LiNaAg2I4 [I-42m] / hybrid DFT (HSE06) / calculated bandgap 3.53 eV
Co1 Gd3 Sn1 [Pm-3m] / DFT-PBEsol / net spin moment 4.31 μB per atom
Bi1 In2 Sb1 Te6 [Pm], (001) in-plane biaxial strain of +3%, no out-of-plane cell relaxation / PBEsol+D3(BJ) / calculated direct gap Eg,dir 0.395 eV
Ag3 Au3 Nb1 S8 Ta1 [C222] / r2SCAN+D3(BJ) / average ε∞ 5.630 / isotropically averaged refractive index n(λ → ∞) 2.373
ZrPd2P2 [P-3m1] / PET-OMat-S (machine-learned potential) / lowest ω_opt(Γ) (< 0 if imaginary) 117.8 cm-1
Y3CuO6 [P2/m] / DFT (r2SCAN) / electron effective mass 1.52 m₀
Ag2 Sr1 Te2 [P-3m1] / SCAN / heat of formation -0.81 eV atom⁻¹
As2 B3 Sb1 [Imm2], +3% uniaxial deformation along [010] / DFT-PBEsol / calculated direct gap Eg,dir 1.023 eV